Computed values

Within vdW-DF-C09, Bi3Sr7O2 [I4/mmm] is found to have a volume of 29 Å³ per atom.
Within MACE-MPA-0 (machine-learned potential), CaPb3O4 [Cmmm] is found to have an energy of formation of -1.6 eV per atom.